Calculated properties

Q: What does r2SCAN give for a single Na impurity in carbon-doped silicon oxide (SiCOH) with 25% CH2 bridging (charge state 0, averaged over cells) (remark: the glass is a bond-switching model; charge or spin leaves the guest in some cells)?
A: The Bader charge of Na (at the start of migration) is 0.60 e, the net spin moment (at the start of migration) is 1 μB, the distance from Na to its nearest atom (at the start of migration) is 2.47 Å and the strain energy of the glass (at the start of migration) is 0.17 eV.

Task: estimate the HSE06 ΔSCF on r2SCAN geometries result for an O atom (neighbours Zn at 1.92 Å (which has 4 O), In at 2.13 Å (5 O), Ga at 2.16 Å (4 O), In at 2.21 Å (6 O); 2.45 Å from the defect) at an O vacancy (charge 0; the missing O was bonded to 2 Ga and 1 Zn; nearest metals Ga at 1.6 Å, Ga at 1.6 Å, Zn at 2.4 Å, Zn at 3.2 Å and Zn at 3.6 Å) in amorphous In-Ga-Zn oxide (In:Ga:Zn = 1:1:2) (remark: not checked against measurements; a learned potential made the glass).
Answer: core-level O 1s binding-energy shift (relative to its element's mean in the defect-free film) 0.29 eV

Q: What does HSE06-D3(BJ)//r2SCAN+rVV10 give for the reaction Zn* + F* + Hhfac(g) → Zn(hfac)* + HF(g) at a top Zn atom (originally bonded to 5 F) on ZnF2(110) facet (surface unit cell of 1.65 nm²) (remark: not checked against measurements)?
A: The reaction energy of the ligand's uptake is -0.39 eV.

Task: estimate the HSE06 on r2SCAN geometries result for an O atom (bonded to 1 In, 1 Ga and 1 Zn; 2.65 Å from the defect) at an O vacancy (charge 0; the missing O was bonded to 2 In, 1 Ga and 1 Zn; nearest metals Zn at 1.5 Å, Ga at 1.6 Å, In at 2.3 Å, In at 2.6 Å and Zn at 3.8 Å) in low-density non-crystalline InGaZnO4 (mass density 5.53 g/cm³) (remark: such values missed their lab check; a learned potential made the glass).
Answer: quadrupole coupling C_Q of ¹⁷O 4.89 MHz

Task: estimate the LAK result for YCuSb2 (space group P4/nmm, #129) (geometry optimized at the r²SCAN level).
Answer: ballistic conductance per area (across the (001) plane) 0.185 ×10¹⁵ S/m², ballistic conductance per area (across the (100) plane) 0.492 ×10¹⁵ S/m², ballistic conductance per area (across the (110) plane) 0.434 ×10¹⁵ S/m², ballistic conductance per area (across the (101) plane) 0.460 ×10¹⁵ S/m² and ballistic conductance per area (across the (111) plane) 0.420 ×10¹⁵ S/m²

Q: What does rev-vdW-DF2 give for SiICH2CHCH2 on Co/Si-terminated CoSi2(110) (remark: this method missed its lab check; the surface itself rearranges)?
A: The formation energy (against CH4(g), SiH4(g), HI(g) and H2(g)) is 0.32 eV.

Task: estimate the r2SCAN+rVV10 result for MgCp2 adsorbed on Ge(100)-(2×1), with one Cl on each dimer atom (adsorbed without dissociation, 0.78/nm²) (remark: not checked against measurements; at best metastable, as a reacted form is lower in r2SCAN+rVV10).
Answer: adsorption energy (negative if bound) -0.51 eV

Q: What does HSE06 on r2SCAN+rVV10 geometries give for an anatase cell of 8 TiO2 units with 2 Ga and 1 W occupying Ti positions (lowest-energy configuration found, relaxed to zero stress, space group Cm) (remark: not checked against measurements)?
A: The theoretical band gap is 3.79 eV.

Q: What does HSE06 (relaxed in HSE06) give for V_O in a-In-Ga-Zn-O (In:Ga:Zn = 2:1:2) (S1 (161-atom structural model)) (remark: a learned potential made the glass; not checked against measurements; the RPA puts such levels lower in energy)?
A: The transition level below conduction band (+2/0, between each charge's most stable site) is -0.44 eV.

Task: estimate the scalar-relativistic ωB97M-V result for the isolated neutral I–Hf diatomic system (collision: head-on, energy: CM frame, electronic state: lowest found) (remark: not checked against measurements; lacks spin-orbit coupling, which matters here).
Answer: distance of closest approach (at 1 eV) 2.063 Å, distance of closest approach (at 3 eV) 1.984 Å, distance of closest approach (at 10 eV) 1.813 Å, distance of closest approach (at 30 eV) 1.579 Å and distance of closest approach (at 100 eV) 1.271 Å

Task: estimate the scalar-relativistic ωB97M-V result for an isolated pair of neutral He and Mg atoms (lowest electronic state found, relative to the separate atoms) (remark: not checked against measurements).
Answer: interaction energy (3.25 Å apart) 0.033 eV

Q: What does RPBE//rev-vdW-DF2 give for the reaction Al(hfac)(CH3)2* → Al(hfac)(CH3)* + CH3* on Ru(0001) (hfac: hexafluoroacetylacetonate) (remark: this method puts whole depositions too far uphill)?
A: The reaction energy (each species adsorbed separately) is -0.84 eV.

Q: What does HSE06 on r2SCAN+rVV10 geometries give for tetragonal (P42/nmc) HfO2 with Al on 6.25% of the cation sites, Ti on 3.12% of the cation sites and compensating vacancies on 1.56% of the O sites (stress-free, one quasi-random Hf29Al2TiO63 cell) (remark: not checked against measurements; the tetragonal cell is distorted, and is tetragonal only on average)?
A: The theoretical band gap (counting any defect levels) is 4.84 eV.

Task: estimate the r2SCAN+rVV10 result for MoO2Cl2 adsorbed on aminated monoclinic HfO2(001), with 3.8 bridging NH2 and 3.8 bridging OH per nm² (coverage 0.95 per nm², intact) (remark: the surface is metastable, as it has a lower form).
Answer: deformation energy of the surface 0.82 eV, deformation energy of the adsorbate 1.95 eV, interaction energy of the deformed adsorbate and surface -4.70 eV, nonlocal dispersion term of the adsorption energy -0.53 eV, zero-point energy change on adsorption 0.03 eV and highest harmonic wavenumber of the adsorbate 997 cm-1

Task: estimate the HSE06-D3//r2SCAN+rVV10 result for SiMe3(NHSiMe3) adsorbed on Si(111), with one H on each top Si atom (coverage 0.87 per nm², intact) (remark: not checked against measurements).
Answer: adsorption energy (negative if bound) -0.57 eV

Q: What does ωB97M-V/SMD//B3LYP-D4 give for the first transition state in the aqueous cleavage of the Si-N bond of SiF-NH at a corner of the cage Si4(NH)6, whose other corners bear H (a cluster model of silicon nitride) by HF2⁻ (3 further explicit waters, etchant at 1 mol/L, associative path; at this point: Si-F forms and H transfer)?
A: The Si-N Wiberg bond order (bond to the leaving group) is 0.77, the intrinsic atomic orbital charge on the central Si is 1.80 e, the intrinsic atomic orbital charge on the leaving N is -1.19 e and the Si-F Wiberg bond order (forming bond) is 0.18.

Q: What does ωB97M-V/SMD//B3LYP-D4 give for the aqueous cleavage of the Si-O bond of Si(OH)2-O in the ring Si(OH)2O(Si(OH)2O)3 (a cluster model of SiO2) by HF with H3O⁺ (3 further explicit waters, etchant at 1 mol/L, its parts already together, associative path) (remark: this method missed its lab check)?
A: The Gibbs energy of the reactant complex relative to the separated reactants (25 °C) is 11.9 kJ/mol, the Gibbs energy of the first transition state relative to the separated reactants (Si-F forms and H transfer, 25 °C) is 43.4 kJ/mol, the Gibbs energy of the first intermediate relative to the separated reactants (adduct, 25 °C) is 21.3 kJ/mol, the Gibbs energy of the second intermediate relative to the separated reactants (adduct, 25 °C) is 30.3 kJ/mol, the Gibbs energy of the third transition state relative to the separated reactants (H transfer, 25 °C) is 45.3 kJ/mol and the Gibbs energy of the third intermediate relative to the separated reactants (adduct, 25 °C) is 33.8 kJ/mol.

Q: What does PBE0-D3(BJ) give for the gas-phase reaction Si(NHEt)(OMe)3 → Si(NH2)(OMe)3 + C2H4?
A: The magnitude of the transition state's imaginary frequency is 880 cm-1, the C-H distance in the transition state (breaking bond) is 1.779 Å, the N-C distance in the transition state (breaking bond) is 1.579 Å and the N-H distance in the transition state (forming bond) is 1.123 Å.

Task: estimate the r2SCAN+rVV10 result for Gd:ZrO2 in the antipolar Pbca phase, 6.25 cation% Gd, with compensating V_O on 1.56% of O sites (in-plane lattice fixed to the polar phase's (111) plane at -2% biaxial strain, most stable orientation of this phase, one Zr30Gd2O63 special quasirandom structure) (remark: not checked against measurements).
Answer: shortest edge of the pseudocubic cell 5.021 Å, middle edge of the pseudocubic cell 5.082 Å and longest edge of the pseudocubic cell 5.236 Å

Q: What does ωB97M-V//r2SCAN+rVV10 give for ClF3 adsorbed on a bare AlN(10-10) slab (coverage 1.08 per nm², reacted: split into Cl (on N) and 3 × F (on Al), 3 Cl-F bonds opened) (remark: not checked against measurements)?
A: The reactive adsorption energy from the gas (negative if exothermic) is -11.29 eV.

Q: What does DD-PBE0 on r2SCAN geometries give for an added Ir atom in a-SiN:H (H content 20 at.%) (charge q = +3, E_F − E_VBM = E_g/2, mean of the per-cell minimum-energy sites) (remark: not checked against measurements; the glass is a bond-switching model; the glass settled further in some cells)?
A: The solution energy (against a free Ir atom) is -0.63 eV.

Task: estimate the PBEsol ΔSCF on HSE06 geometries result for a Hf atom (bonded to 6 O at 1.98 to 2.22 Å; 2.3 Å from the defect's centre; 3.7 Å into the amorphous HfO2 from the interface) at an O vacancy (charge +2; 4.1 Å into the amorphous HfO2 from the interface) in a stack of a-HfO2/a-Al2O3 stack (remark: atoms' shifts narrowly missed their lab check; one small model of the interface; the frozen core made Hf's shifts 21% too large in test molecules).
Answer: core-level Hf 4f binding-energy shift (relative to the mean line inside the amorphous HfO2 without the defect) 0.50 eV, initial-state part of the Hf 4f shift (relative to the mean line inside the amorphous HfO2 without the defect) 0.50 eV and final-state (screening) part of the Hf 4f shift (relative to the mean line inside the amorphous HfO2 without the defect) 0.00 eV

Task: estimate the r2SCAN + T-matrix and Boltzmann transport result for a substitutional Zn impurity in C (space group Fd-3m, #227) (+1 charge state with 3 unpaired e⁻, excluding scattering by free carriers) (remark: this method missed its lab check on dopants that give free carriers; leaves out scattering by the defect's spin or reorientation; rough, as it's largely extrapolated to long waves).
Answer: lattice thermal conductivity at 300 K (1e21 defects/cm³) 166 W/(m K)

Q: What does RPBE ΔSCF on r2SCAN+rVV10 geometries give for a Cl atom (bonded to Zr, and to Ni of the surface) of intact adsorbed ZrCl4 on bare NiSi (010) substrate (Pnma axes, b < a, c) (areal coverage of 0.89 per square nanometer) (remark: not checked against measurements; the thin slab distorts; the surface is metastable, as it has a lower form; a bond of the surface opens)?
A: The core-level Cl 2p3/2 binding-energy shift (relative to Cl bonded to Zr in gaseous ZrCl4, after adding the adsorbate-free surface's work function) is -2.77 eV.

Q: What does r2SCAN on r2SCAN+rVV10 geometries give for the reaction Ge-O + H2O → Ge-OH + H-O of one molecule with one Ge-O bond in GeO2 in the amorphous state (lowest value found among bonds of this type) (remark: barely checked against measurements; a learned potential made the glass; probably about 0.2 eV too low, to judge by coupled cluster on molecules)?
A: The transition-state energy (relative to the free gas and the empty glass) is 0.11 eV.

Task: estimate the RPBE-D3//r2SCAN+rVV10 result for AlCl3 adsorbed on 4H-SiC(0001), with one H on each top Si atom (coverage 1.02 per nm², intact) (remark: not checked against measurements; counts from the monomer, though the vapour can be largely dimers).
Answer: adsorption energy (negative if bound) -0.49 eV

Q: What does r2SCAN ΔSCF on r2SCAN+rVV10 geometries give for an O atom (in C5HF6O2; bonded to C, and to 3 Mo of the surface; one of 2 alike) of reacted hexafluoroacetylacetone (enol) (split into C5HF6O2 (on Mo) and H (on O)) on 0.5 ML O(3-fold hollow)/Mo(110)-(2×1) (areal coverage of 0.89 per square nanometer) (remark: not checked against measurements; other products may be lower)?
A: The core-level O 1s binding-energy shift (relative to O bonded to C in gaseous Hhfac, after adding the adsorbate-free surface's work function) is -1.73 eV, the initial-state part of the O 1s shift (relative to O bonded to C in gaseous Hhfac, after adding the adsorbate-free surface's work function) is 1.46 eV and the final-state (screening) part of the O 1s shift (relative to O bonded to C in gaseous Hhfac, after adding the adsorbate-free surface's work function) is -3.19 eV.

Task: estimate the rev-vdW-DF2 result for Cu(CH3CH(CH2)NC(CH3)NCH(CH3)CH3) adsorbed on Al-terminated θ-CuAl2(001) (remark: this method missed its lab check).
Answer: formation energy (against Cu(s), CH4(g), NH3(g) and H2(g)) 5.57 eV

Task: estimate the PBEsol (partly with r2SCAN force constants) + T-matrix and Boltzmann transport result for a substitutional As impurity at the Al site in α-Al2O3 (space group R-3c, #167) (defect charge q = 0, n_def = 1 × 10^20 cm^-3, orientation-averaged) (remark: the same calculation in r2SCAN missed its lab check).
Answer: lattice thermal conductivity at 300 K (with only the defect's mass change) 31.3 W/(m K) and lattice thermal conductivity at 300 K (with only the defect's force-constant change) 31.7 W/(m K)

Task: estimate the RPBE result for a single Zn atom adsorbed on clean TiN(111) with Ti as the outermost layer (remark: the same calculation in r2SCAN+rVV10 missed its lab check on metal adatoms; the slab's magnetism may be an artefact).
Answer: adsorption energy from the free atom (negative if bound) -1.209 eV

Q: What does rev-vdW-DF2 give for the band of the Si-I stretch of I bonded to Si (mixed with the skeletal bend at SiH2 bonded to I and N; one mode per cell) at the reacting site after the step N-H* + SiH2I2 → N-SiH2I* + HI on NH2/NH-terminated β-Si3N4(0001) (6.0 NH2 nm⁻², 6.0 NH nm⁻²) (1.5 nm² supercell) (remark: such values missed their lab check in r2SCAN+rVV10; the product may have lower forms; less sure, as it couples to atoms that were held)?
A: The harmonic wavenumber is 327 cm-1.

Q: What does scalar-relativistic ωB97M-V give for the isolated neutral Se–Bi diatomic system (lowest electronic state found, unrestricted calculation) (remark: unlike r2SCAN's)?
A: The net number of unpaired spins (0.7 Å apart) is 1.